DFT results

[DFT (r2SCAN)] YZr2Ir3 (space group P4/mmm): hyperbolic bandwidth = 0.00 eV, ⟨ε_2^inter⟩ (800–2500 nm) = 34
[DFT (r2SCAN)] Mg3Zn4Al2 (space group C2/m, no. 12): hyperbolic bandwidth = 0.00 eV, ⟨ε_2^inter⟩ (800–2500 nm) = 47
[DFT (r2SCAN)] Sc2GaAl3 (space group Fmmm): hyperbolic bandwidth = 0.00 eV, ⟨ε_2^inter⟩ (800–2500 nm) = 28
[r2SCAN+rVV10] AgNb2Se4 (space group P3m1): hyperbolic bandwidth = 0.20 eV, ⟨ε_2^inter⟩ (800–2500 nm) = 2.6
[DFT (r2SCAN)] Ca5MgCu4 (space group C2/m, no. 12): hyperbolic bandwidth = 0.00 eV, ⟨ε_2^inter⟩ (800–2500 nm) = 32
[r2SCAN+U] Ba2FeReO6 (space group I4/mmm, no. 139): hyperbolic bandwidth = 0.27 eV, ⟨ε_2^inter⟩ (800–2500 nm) = 2.5
[DFT (r2SCAN)] AgGa (space group R-3m, no. 166): hyperbolic bandwidth = 0.00 eV, ⟨ε_2^inter⟩ (800–2500 nm) = 52
[DFT (r2SCAN)] MgRh4Sn2 (space group R-3m, no. 166): hyperbolic bandwidth = 0.00 eV, ⟨ε_2^inter⟩ (800–2500 nm) = 21